{"formula": "amorphous SiO2 with 4.1 OH per nm²", "case": "etch step (*O)3SiF + ClF3(g) → (*O)2SiF2 + *OClF2 (ClF3 breaking the Si-O back bond), at the Si that starts bonded to F at 1.59, O at 1.60, O at 1.61 and O at 1.63 Å, whose 1.63 Å bond breaks, 1.45 nm² cell", "xc": "RPBE//r²SCAN+rVV10", "remark": "not checked against measurements; one patch of a glass that a learned potential made; one site of one small amorphous model; the reference surface relaxed to a lower form; the surface is metastable, as it has a lower form", "ΔE_ads prior to reaction (< 0 when bound) [eV]": 0.33, "ΔE_rxn from isolated reactants to product [eV]": -0.67}
{"formula": "clean Si(001)-2×1", "case": "reaction Si2H6(g) → Si2H5* + H* (dissociative adsorption) at neighbouring atoms of two dimers in one row (bare Si and bare Si), 2.36 nm² cell", "xc": "rev-vdW-DF2//r²SCAN+rVV10", "remark": "not checked against measurements", "adsorption energy of the reactant before it reacts (negative values mean binding) [eV]": -0.61, "energy of reaction, from isolated reactants to product [eV]": -2.00}
{"formula": "Si(001)-2x1:H", "case": "reaction SnCl4(g) + H* → SnCl3* + HCl(g) (exchange with a surface group; the two bonds swap partners) at a surface Ge atom next to Si, 2.36 nm² cell", "xc": "rev-vdW-DF2//r²SCAN+rVV10", "remark": "not checked against measurements", "adsorption energy of the reactant before it reacts (negative values mean binding) [eV]": -0.35, "energy of reaction between isolated reactants and isolated products [eV]": -0.61, "ΔE_rxn from the separated reactants to the adsorbed products, prior to desorption [eV]": -0.86, "E_des of the gaseous product [eV]": 0.26}